Crystal; Case; Functional; Remark; Result
oxidation of the Zn–S bond in the ZnS cluster model Zn(OH)(H₂O)₂-SH by Br₂ in aqueous solution; 3 extra explicit H2O, [etchant] = 1 M, multistep oxidation pathway; PBE0-D3(BJ)/SMD//B3LYP-D4; "this method missed its lab check; the change with temperature is unreliable; the metal has fewer neighbors than in many solids, so may react far more easily than its film; the metal may hold too few waters; ωB97M-V's barriers on metals are below measured ones"; lg(k/s⁻¹) per bond from Eyring theory at 80 °C and c(etchant) = 1 mol/L 5.2
low-k OSG Si-O scission by HF with H₃PO₄ (aqueous, cluster model Si(CH₃)(OH)₂-OSi(OH)₃); extra explicit H2O: 3, etchant: 1 mol/L, preassociated, mechanism: associative; LC-ωPBE-D3(BJ)/SMD//B3LYP-D4; "this method missed its lab check; the change with temperature is unreliable"; "log10 of the per-bond transition state theory rate in s⁻¹ at 80 °C with 1 M preformed etchant complex 0.8; log10 of the per-bond transition state theory rate in s⁻¹ at 160 °C with 1 M preformed etchant complex 0.7"
Hf–O bond cleavage in Hf(OH)₃-OHf(OH)₃ (a cluster model of HfO₂) by H₂PO₄⁻ in aqueous solution; 3 additional explicit H₂O, etchant at 1 mol L⁻¹, path starting with binding of the new group at the metal center; PBE0-D3(BJ)/SMD//B3LYP-D4; "this method missed its lab check; the change with temperature is unreliable; the metal has fewer neighbors than in many solids, so may react far more easily than its film; the metal may hold too few waters; ωB97M-V's barriers on metals are below measured ones; forms with a further bridge, which can be much lower, were left out"; "lg(k/s⁻¹) per bond from Eyring theory at 80 °C and c(etchant) = 1 mol/L 7.3; lg(k/s⁻¹) per bond from Eyring theory at 160 °C and c(etchant) = 1 mol/L 8.5"
the aqueous oxidation of the Si-Si bond of Si(OH)-Si at a corner of a ten-atom cage cut from silicon and capped with H, as on a (111) face (a cluster model of silicon) by H2O2 with F⁻; 3 further explicit waters, etchant at 1 mol/L, its parts already together, multistep oxidation; r2SCAN-D4/SMD//B3LYP-D4; "this method missed its lab check; the change with temperature is unreliable"; log10 of the per-bond transition state theory rate in s⁻¹ at 80 °C with 1 M preformed etchant complex 3.7
Ge-Si bond oxidation by H₂O₂ + F⁻ (aqueous, SiGe cluster model GeH₂(OH)-SiH₃); nonconcerted oxidation, 3 additional explicit H₂O, 1 M preformed etchant complex; LC-ωPBE-D3(BJ)/SMD//B3LYP-D4; "this method missed its lab check; the change with temperature is unreliable; ωB97M-V's barriers for Ge and SiGe are far above those from measured etch rates"; log10 of the per-bond transition state theory rate in s⁻¹ at 80 °C with 1 M preformed etchant complex -3.9
the aqueous cleavage of the Si-O bond of SiF3-OGa(OH)2(H2O) (a cluster model of a silicate of Ga) by HF with H3O⁺; 3 further explicit waters, etchant at 1 mol/L, its parts already together, associative path; LC-ωPBE-D3(BJ)/SMD//B3LYP-D4; "this method missed its lab check; the change with temperature is unreliable; the metal has fewer neighbors than in many solids, so may react far more easily than its film; the metal may hold too few waters; forms with a further bridge, which can be much lower, were left out"; log10 of the per-bond transition state theory rate in s⁻¹ at 80 °C with 1 M preformed etchant complex 6.0
breaking of the Si-Ge bond in a cluster model of SiGe, Si(GeH₃)₂(OH)-GeH₃, by HF with H₃O⁺ participation in the aqueous phase; extra explicit H2O: 3, etchant: 1 mol/L, preassociated, mechanism: associative; ωB97M-V/C-PCM//B3LYP-D4; "this method missed its lab check; the change with temperature is unreliable; ωB97M-V's barriers for Ge and SiGe are far above those from measured etch rates"; log10 of the per-bond transition state theory rate in s⁻¹ at 80 °C with 1 M preformed etchant complex -7.7
aqueous SiF₃-CH₂CH₂SiH₃ + HF reaction (Si-C cleavage, SiC or SiCO cluster model); associative pathway, 3 additional explicit waters, etchant concentration 1 mol/L; ωB97M-V/C-PCM//B3LYP-D4; "this method missed its lab check; the change with temperature is unreliable"; lg(k/s⁻¹) per bond from Eyring theory at 80 °C and c(etchant) = 1 mol/L -10.1
aqueous cleavage of the Sn-O bond of Sn(OH)3-OIn(OH)2(H2O) (a cluster model of an oxide of In, Ga, Zn or Sn, such as IGZO or ITO) by acid hydrolysis with H3O⁺; hydrolysis reaction, 3 additional explicit waters, etchant concentration 1 mol/L; PBE0-D3(BJ)/SMD//B3LYP-D4; "this method missed its lab check; the change with temperature is unreliable; the metal has fewer neighbors than in many solids, so may react far more easily than its film; the metal may hold too few waters; ωB97M-V's barriers on metals are below measured ones; forms with a further bridge, which can be much lower, were left out"; "lg(k/s⁻¹) per bond from Eyring theory at 80 °C and c(etchant) = 1 mol/L 5.5; lg(k/s⁻¹) per bond from Eyring theory at 160 °C and c(etchant) = 1 mol/L 6.7"
aqueous oxidation of the Si-Sb bond of SiH2(OH)-SbH2 (a cluster model of antimony-doped silicon) by H2O2 with HCl; nonconcerted oxidation, 3 additional explicit H₂O, 1 M preformed etchant complex; r2SCAN-D4/SMD//B3LYP-D4; "this method missed its lab check; the change with temperature is unreliable"; log10 of the per-bond transition state theory rate in s⁻¹ at 80 °C with 1 M preformed etchant complex 3.2
the aqueous cleavage of the Sn-N bond of SnF3-NHSn(OH)3 (a cluster model of the oxidised surface of a nitride of Sn) by H2O2 (keeping its O-O bond); 3 further explicit waters, etchant at 1 mol/L, a path on which the metal first binds the new group; r2SCAN-D4/SMD//B3LYP-D4; "this method missed its lab check; the change with temperature is unreliable; the metal has fewer neighbors than in many solids, so may react far more easily than its film; the metal may hold too few waters; ωB97M-V's barriers on metals are below measured ones; forms with a further bridge, which can be much lower, were left out"; lg(k/s⁻¹) per bond from Eyring theory at 80 °C and c(etchant) = 1 mol/L 0.6
Si–Ge bond cleavage in SiH(OH)₂-GeH₃ (a cluster model of SiGe) by NH₂O⁻ in aqueous solution; associative pathway, 3 additional explicit waters, etchant concentration 1 mol/L; LC-ωPBE-D3(BJ)/SMD//B3LYP-D4; "this method missed its lab check; the change with temperature is unreliable; ωB97M-V's barriers for Ge and SiGe are far above those from measured etch rates"; lg(k/s⁻¹) per bond from Eyring theory at 80 °C and c(etchant) = 1 mol/L 5.9
the aqueous cleavage of the Zr-O bond of ZrF3-OZr(OH)3 (a cluster model of ZrO2) by H2O2 (keeping its O-O bond); 3 further explicit waters, etchant at 1 mol/L, a path on which the metal first binds the new group; r2SCAN-D4/SMD//B3LYP-D4; "this method missed its lab check; the metal has fewer neighbors than in many solids, so may react far more easily than its film; the metal may hold too few waters; ωB97M-V's barriers on metals are below measured ones; forms with a further bridge, which can be much lower, were left out"; lg(k/s⁻¹) per bond from Eyring theory at 25 °C and c(etchant) = 1 mol/L 4.5
oxidation of the Ge-Si linkage of the cluster Ge(OH)₃-SiH₃, modelling SiGe, by aqueous CH₃COOOH in the presence of HF; nonconcerted oxidation, 3 additional explicit H₂O, 1 M preformed etchant complex; r2SCAN-D4/SMD//B3LYP-D4; "this method missed its lab check; the change with temperature is unreliable; ωB97M-V's barriers for Ge and SiGe are far above those from measured etch rates"; log10 of the per-bond transition state theory rate in s⁻¹ at 80 °C with 1 M preformed etchant complex 2.6
Si-O bond breaking by H2O in the water-solvated SiF₃-OSiH₃ cluster model of SiO₂; no additional explicit waters, 1 M etchant, associative pathway; DLPNO-CCSD(T)/CBS//B3LYP-D4 plus ωB97M-V/SMD solvation; "this method missed its lab check; the change with temperature is unreliable"; "log₁₀(k_TST/s⁻¹) per bond (pure H₂O, 80 °C) -6.3; log₁₀(k_TST/s⁻¹) per bond (pure H₂O, 160 °C) -3.6"
the aqueous cleavage of the Nb-N bond of NbO(OH)2-NHNbO(OH)2 (a cluster model of the oxidised surface of a nitride of Nb) by H3PO4; 3 further explicit waters, etchant at 1 mol/L, a path on which the metal first binds the new group; r2SCAN-D4/SMD//B3LYP-D4; "this method missed its lab check; the change with temperature is unreliable; the metal has fewer neighbors than in many solids, so may react far more easily than its film; the metal may hold too few waters; ωB97M-V's barriers on metals are below measured ones; forms with a further bridge, which can be much lower, were left out"; "lg(k/s⁻¹) per bond from Eyring theory at 80 °C and c(etchant) = 1 mol/L 8.3; lg(k/s⁻¹) per bond from Eyring theory at 160 °C and c(etchant) = 1 mol/L 9.2"
cleavage of the Si–H bond in Si(SiH₃)F₂-H (Si cluster model) by aqueous NH₂O⁻; associative pathway, 3 additional explicit waters, etchant concentration 1 mol/L; PBE0-D3(BJ)/SMD//B3LYP-D4; "this method missed its lab check; the change with temperature is unreliable"; lg(k/s⁻¹) per bond from Eyring theory at 80 °C and c(etchant) = 1 mol/L 4.9
the aqueous cleavage of the Si-Si bond of Si(OH)3-Si(SiH3)3 (a cluster model of silicon) by water; 3 further explicit waters, in pure water, associative path; PBE0-D3(BJ)/SMD//B3LYP-D4; "this method missed its lab check; the change with temperature is unreliable"; "log₁₀(k_TST/s⁻¹) per bond (pure H₂O, 80 °C) 1.9; log₁₀(k_TST/s⁻¹) per bond (pure H₂O, 160 °C) 2.4"